Simulation summary

compound, space group, method, mean Bader effective charge Q_B of Au [e], mean Bader effective charge Q_B of In [e], mean Bader effective charge Q_B of Al [e], mean Bader effective charge Q_B of Sn [e]
trigonal Au4In2AlSn3, No. 156, DFT (r2SCAN), -1.14, 0.66, 1.55, 0.57